DFT results

Within rVV10, Mo2S3Te (No. 26) (remark: without LO-TO splitting) is found to have a highest optical phonon frequency at Γ of 414 cm⁻¹.
Within PET-OMat-S (machine-learned potential), NbNiAl2 (No. 123) (remark: without LO-TO splitting) is found to have a highest optical phonon frequency at Γ of 344 cm⁻¹.
Fe2Co2Ni (No. 160) was studied in PBEsol (remark: without LO-TO splitting), where its highest optical phonon frequency at Γ equals 310 cm⁻¹.
Within PET-OMat-S (machine-learned potential), AuCu3Sn2Bi2 (No. 156) (remark: without LO-TO splitting) is found to have a highest optical phonon frequency at Γ of 212 cm⁻¹.
Within PET-OMAD-S (machine-learned potential), Sr2Sn2Bi (No. 65) (remark: without LO-TO splitting) is found to have a highest optical phonon frequency at Γ of 174 cm⁻¹.
Within PBEsol, TaNbWMo (No. 99) (remark: without LO-TO splitting) is found to have a highest optical phonon frequency at Γ of 261 cm⁻¹.
Co3AgCu2 (No. 156) was studied in EAM (force field) (remark: without LO-TO splitting), where its highest optical phonon frequency at Γ equals 285 cm⁻¹.
Within PBEsol, Ga3Al2N2P3 (No. 119) (remark: without LO-TO splitting) is found to have a highest optical phonon frequency at Γ of 545 cm⁻¹.
Within PET-OMAD-S (machine-learned potential), AgCu9 (No. 123) (remark: without LO-TO splitting) is found to have a highest optical phonon frequency at Γ of 250 cm⁻¹.
Within PBEsol, ScV2B6 (No. 191) (remark: without LO-TO splitting) is found to have a highest optical phonon frequency at Γ of 986 cm⁻¹.
LaPt2Ge (No. 62) was studied in PBEsol (remark: without LO-TO splitting), where its highest optical phonon frequency at Γ equals 226 cm⁻¹.
MnFe2Ni (No. 99) was studied in PET-OMat-S (machine-learned potential) (remark: without LO-TO splitting), where its highest optical phonon frequency at Γ equals 267 cm⁻¹.
Within PET-MAD-S 1.6 (machine-learned potential), RaI4 (P-1) (remark: without LO-TO splitting) is found to have a highest optical phonon frequency at Γ of 155 cm⁻¹.
Within MACE-MPA-0 (machine-learned potential), Hf2ZrTiN4 (No. 12) (remark: without LO-TO splitting) is found to have a highest optical phonon frequency at Γ of 511 cm⁻¹.
Within PBEsol, TiV5 (C2/m) (remark: without LO-TO splitting) is found to have a highest optical phonon frequency at Γ of 250 cm⁻¹.
TiNb2Mo3 (No. 35) was studied in PET-MAD-S 1.6 (machine-learned potential) (remark: without LO-TO splitting), where its highest optical phonon frequency at Γ equals 223 cm⁻¹.
Within MACE-MPA-0+D3(BJ) (machine-learned potential), CrTe2I (No. 12) (remark: doubtful: it relaxed to a cell whose proportions differ from the given one's by over 8%; without LO-TO splitting) is found to have a highest optical phonon frequency at Γ of 234 cm⁻¹.
SrAu2AgZn2 (No. 164) was studied in PBEsol (remark: without LO-TO splitting), where its highest optical phonon frequency at Γ equals 179 cm⁻¹.
Within PET-OMat-S (machine-learned potential), Ru5Co3 (No. 156) (remark: without LO-TO splitting) is found to have a highest optical phonon frequency at Γ of 264 cm⁻¹.
CsNa5Bi2 (No. 156) was studied in SevenNet-l3i5 (machine-learned potential) (remark: doubtful: it relaxed to a cell whose proportions differ from the given one's by over 8%; without LO-TO splitting), where its highest optical phonon frequency at Γ equals 209 cm⁻¹.
Pt2CuGa (No. 139) was studied in PBEsol (remark: without LO-TO splitting), where its highest optical phonon frequency at Γ equals 216 cm⁻¹.
Sc4SiTe3 (No. 139) was studied in PBEsol (remark: without LO-TO splitting), where its highest optical phonon frequency at Γ equals 352 cm⁻¹.
Y3Zn2Ga (No. 164) was studied in PBEsol (remark: without LO-TO splitting), where its highest optical phonon frequency at Γ equals 176 cm⁻¹.
Within PBEsol, BeAg2SnS4 (I-4) (remark: without LO-TO splitting) is found to have a highest optical phonon frequency at Γ of 520 cm⁻¹.